[PET-OMat-S (machine-learned potential)] La8AsP2NS3 (C2/m, No. 12): formation energy from the elements = -1.68 eV per atom
[r2SCAN] HfZr2 (Cmcm, No. 63), (001) slab, 12.7 Å slab: ⟨dNN⟩ = 3.060 Å, film thickness t from the outermost nuclear positions = 10.07 Å, shortest nearest-neighbor distance = 3.018 Å
[PBEsol] BeAg2GeS4 (I-4): formation energy from the elements = -0.46 eV per atom
[r²SCAN+rVV10] MoTlOCl4 (C2, No. 5), freestanding sheet, 1-layer: EA = 5.56 eV
[HSE06] MnCo4Ge6 (I-42m): calculated bandgap = 0.00 eV
[r²SCAN+SOC] SrSnS2F (P4/nmm, No. 129), (100) slab, 3.9 Å slab: E_surf = 0.49 J/m^2
[optB88-vdW] Pd (Fm-3m), Ti substituting for Pd, 1 in 27: substitution energy = -3.49 eV
[r2SCAN] ZrNi2Si, slab model of the (10-10) surface, film thickness ~10 Å, plane indexed on the ordered lattice, Ru replacing the outermost Ni atoms: DOS within ~0.2 eV of EF = 0.509 states/eV per atom
[PBEsol] silver, slab model of the (311) surface, thickness of about 10 Å, with substitution of the outermost Ag by Pd: DOS within ~0.2 eV of EF = 0.382 states/eV per atom
[r²SCAN+SOC] Hf2ZrTiTe8, neutral Te vacancy (next to 2 Hf and 1 Ti) in a sheet, 36-atom cell, from the pure elements (remark: doubtful: it includes the strain energy of another functional's geometry): formation energy E_f = 2.29 eV
[r2SCAN] CuZn3InS5 (P1, No. 1), Si_In (site 1 of 2), 1 out of 4: calculated largest energy gap near the Fermi level = 0.851 eV, calculated highest occupied to lowest unoccupied eigenvalue gap = 0.214 eV
[HSE06] ZrSi2O6 (C2/c, No. 15), Ge_Si, 1 out of 8: calculated largest energy gap near the Fermi level = 6.821 eV, calculated highest occupied to lowest unoccupied eigenvalue gap = 6.821 eV
[PBEsol] digallium pentatelluride (I4/m, No. 87), Mo_Ga, 1 out of 8: substitution energy = 2.79 eV
[r2SCAN] Sr2Pt3Sn (R-3m, No. 166), neutral Pt_i, supercell of 24 atoms: largest host-atom relaxation distance = 1.107 Å
[PBEsol] stannite Cu2HgGeS4 (I-42m, No. 121), vanadium substitutional on Ge, 1 out of 4 (remark: doubtful: the moment doesn't fit the electron count, so bands are partly filled on this k-mesh): net spin magnetization integrated over the cell = 0.776 μB, max. atomic spin moment ms = 0.793 μB
[r²SCAN+SOC] PdNi2B (Cmcm), C substituting for B, 1 in 6: DOS within ~0.4 eV of EF = 0.645 states/eV per atom
[HSE06] Ni5In3Sn2 (Cmcm, No. 63), (010) slab, 12.7 Å slab: calculated bandgap = 0.00 eV
[r²SCAN+rVV10] 1T-platinum disulfide (P-3m1, No. 164), Co_Pt, with 5.56% cobalt: calculated largest energy gap near the Fermi level = 0.546 eV, calculated highest occupied to lowest unoccupied eigenvalue gap = 0.000 eV; vs experiment: undoped PtS2 (P-3m1): band gap = 0.95 eV
[HSE06] MgZn2Te3 (Cmc21), (110) surface, 12.8 Å film: EA = 3.11 eV
[r²SCAN+D3(BJ)] CdAt2 (R-3m, No. 166), neutral At_Cd (site 1 of 2), supercell of 24 atoms (remark: doubtful: the moment doesn't fit the electron count, so bands are partly filled on this k-mesh): net spin magnetization integrated over the cell = 1.444 μB, max. atomic spin moment ms = 0.545 μB
[PBEsol] CoNi7 (P-6m2, No. 187), Al_Ni (site 1 of 3), 1 out of 21: length of lattice vector a = 4.914 Å, length of lattice vector c = 4.016 Å, doped-site bond distance d_avg, averaged over the 12 nearest neighbours = 2.471 Å, relative change in mean atomic volume = 0.744 %
[HSE12] Ti4In, (010) film, about 8 Å thick ({001} on the underlying tetragonal axes), with Tl for the outermost In: calculated bandgap = 0.00 eV
[revTPSS] Ca2Ir4InGe3 (P-4m2, No. 115) (remark: doubtful: it includes the strain energy of another functional's geometry): formation energy from the elements = -0.52 eV per atom
[DD-RSH-CAM] iodine (P2/c, No. 13), neutral H_i, supercell of 32 atoms: net spin magnetization integrated over the cell = 1 μB, max. atomic spin moment ms = 0.279 μB
[mBEEF] Nb6RuIn (Pm-3), Ir substituting for Ru, 1 in 4 (remark: doubtful: it includes the strain energy of another functional's geometry): substitution energy = -0.83 eV
[GLLB-SC] Sr2HfTe4 (Pbam), (010) surface, 6.6 Å film: calculated direct band gap = 1.515 eV
[EAM (force field)] TiNiCuAl (F-43m, No. 216), (110) slab, 6.2 Å slab: E_surf = 1.40 J/m^2
[r2SCAN] MgNiIn (Pnma), (010) surface, 6.4 Å film: ⟨dNN⟩ = 2.567 Å, film thickness t from the outermost nuclear positions = 4.388 Å, shortest nearest-neighbor distance = 2.527 Å
[PBEsol] Ta2WGe3Si3 (C2, No. 5), Hf_Ta, 1 out of 6: DOS within ~0.4 eV of EF = 0.304 states/eV per atom
[PBEsol] ordered Cd0.4Zn0.6Te0.1S0.3Se0.6 (Pm, No. 6): formation energy from the elements = -0.60 eV per atom
[HSE06] tetragonal germanium dioxide, Mo_Ge, 1 out of 16: calculated highest occupied to lowest unoccupied eigenvalue gap = 1.783 eV, net spin magnetization integrated over the cell = 2 μB
[HISS] Sc3Ru2Al (P4/mmm, No. 123), (101) slab, 12.3 Å slab: calculated bandgap = 0.00 eV